With WC, we obtain for FeTlAl (I4mm) (on the lattice of FeGeAl) a density of states within about 0.2 eV of the Fermi energy of 0.590 states/eV per atom and an average band velocity magnitude at EF of 1.718 10⁵ m/s.
With r2SCAN meta-GGA, we obtain for Co3Pd5 (Pmm2) a density of states within about 0.2 eV of the Fermi energy of 0.912 states/eV per atom, a spin polarization ratio near the Fermi energy of -64.87 % and a maximum atom-resolved spin moment of 2.179 μB.
Calculations on delta-AuSn (+2% biaxial strain in the (0001) plane, other dimensions held) with HSEsol yield a density of states within about 0.2 eV of the Fermi energy of 0.299 states/eV per atom and an average band velocity magnitude at EF of 12.97 10⁵ m/s.
Calculations on MnCoFe2 (P4/mmm) (+1.5% uniaxial strain along [001]) with rSCAN yield a density of states within about 0.2 eV of the Fermi energy of 0.498 states/eV per atom, an average band velocity magnitude at EF of 2.677 10⁵ m/s, a spin polarization ratio near the Fermi energy of 59.58 % and a maximum atom-resolved spin moment of 2.762 μB.
With GGA-PBEsol, we obtain for Ba2PdNiSb2 (P-6m2) (+1.2% biaxial strain in the (0001) plane) a density of states within about 0.2 eV of the Fermi energy of 0.933 states/eV per atom, a spin polarization ratio near the Fermi energy of -15.57 %, a maximum atom-resolved spin moment of 0.243 μB, a strain energy of 3.580 meV per atom and a mean in-plane stress (negative in compression) of 1.638 GPa.
With GGA-PBEsol, we obtain for Y3PdIn5 (P-62m) a density of states within about 0.2 eV of the Fermi energy of 0.310 states/eV per atom, a Voigt–Reuss–Hill shear modulus of 48.42 GPa, a Young's modulus (Voigt–Reuss–Hill average) of 120.6 GPa, an elastic stiffness constant C11 of 134.6 GPa, an elastic stiffness constant C12 of 48.56 GPa and an elastic stiffness constant C13 of 55.77 GPa.
Calculations on Zr4NbN5 (R-3m) with rMS-RPBEl yield a density of states within about 0.2 eV of the Fermi energy of 0.324 states/eV per atom.
Calculations on Ti5WCo4 (P4/mmm) (at 5 GPa) with GGA-PBEsol yield a density of states within about 0.2 eV of the Fermi energy of 1.004 states/eV per atom.
With GGA-PBEsol, we obtain for SbAl4PAs4 (Imm2) a density of states within about 0.2 eV of the Fermi energy of 0.264 states/eV per atom.
With HSE06 hybrid DFT, we obtain for MnCo5Sb (P4/mmm) a density of states within about 0.2 eV of the Fermi energy of 0.299 states/eV per atom, a spin polarization ratio near the Fermi energy of -6.12 % and a maximum atom-resolved spin moment of 3.689 μB.
With GGA-PBEsol, we obtain for ordered Sr0.5Ca0.5MgZnGe2 (C222) (-1% uniaxial strain along [001]) (remark: doubtful) a density of states within about 0.2 eV of the Fermi energy of 0.363 states/eV per atom.
Calculations on Fe2C (I4/mcm) (at 4 GPa) with GGA-PBEsol yield a density of states within about 0.2 eV of the Fermi energy of 0.931 states/eV per atom, a spin polarization ratio near the Fermi energy of -26.85 %, a maximum atom-resolved spin moment of 1.584 μB, a magnetocrystalline anisotropy K per atom (K > 0 for an easy axis) of -0.008 meV per atom, a uniaxial magnetocrystalline anisotropy constant Ku (positive for easy axis) of -0.147 MJ/m³ and an atomic orbital magnetic moment (most magnetic element) of 0.024 μB.
With rMS-RPBEl, we obtain for La2Pd4Al3Si (P-4m2) (+2.4% biaxial strain in the (100) plane, other dimensions held) (remark: doubtful) a density of states within about 0.2 eV of the Fermi energy of 0.620 states/eV per atom.
Calculations on WTiSe4 (Cmmm) with DFT-LDA yield a density of states within about 0.2 eV of the Fermi energy of 0.750 states/eV per atom.
With HSE06 hybrid DFT, we obtain for Hf6Sn2As (P-62m) a density of states within about 0.2 eV of the Fermi energy of 0.277 states/eV per atom.
Calculations on Fe3Pt2Ni5 (P4/mmm) with GGA-PBEsol yield a density of states within about 0.2 eV of the Fermi energy of 1.103 states/eV per atom, a spin polarization ratio near the Fermi energy of -49.83 %, a maximum atom-resolved spin moment of 2.700 μB and an atomic orbital magnetic moment (most magnetic element) of 0.059 μB.
With TM, we obtain for PtCu3 (P4/nmm) (-1.2% biaxial strain in the (001) plane) a density of states within about 0.2 eV of the Fermi energy of 0.507 states/eV per atom.
With DFT-LDA, we obtain for W2FeB2 (P4/mbm) (+0.5% uniaxial strain along [001]) a density of states within about 0.2 eV of the Fermi energy of 0.578 states/eV per atom, a spin polarization ratio near the Fermi energy of -48.71 %, a maximum atom-resolved spin moment of 1.267 μB, a strain energy of 0.374 meV per atom and a uniaxial normal stress (compression negative) of 1.454 GPa.
With r²SCAN+SOC, we obtain for AgScInAl (Pmmm) a density of states within about 0.2 eV of the Fermi energy of 0.498 states/eV per atom and an average band velocity magnitude at EF of 6.560 10⁵ m/s.
Calculations on Sr2IrAl2 (C2/m) with GAM (remark: doubtful: it relaxed to a cell whose proportions differ from the given one's by over 8%) yield a density of states within about 0.2 eV of the Fermi energy of 0.587 states/eV per atom.
Calculations on TaTiMoPd (P4mm) with PBEsol+SOC yield a density of states within about 0.2 eV of the Fermi energy of 0.805 states/eV per atom and an average band velocity magnitude at EF of 3.266 10⁵ m/s.
Calculations on Y2TiPd6 (P6/mmm) with mBEEF (remark: doubtful) yield a density of states within about 0.2 eV of the Fermi energy of 0.696 states/eV per atom and a maximum atom-resolved spin moment of 1.077 μB.
With r2SCAN meta-GGA, we obtain for MAX-phase Zr2InN (+0.8% biaxial strain in the (0001) plane) a density of states within about 0.2 eV of the Fermi energy of 0.412 states/eV per atom, a strain energy of 1.545 meV per atom and a mean in-plane stress (negative in compression) of 1.884 GPa.
Calculations on Ba2RuHgN (P4/mmm) with r²SCAN+SOC yield a density of states within about 0.2 eV of the Fermi energy of 0.519 states/eV per atom.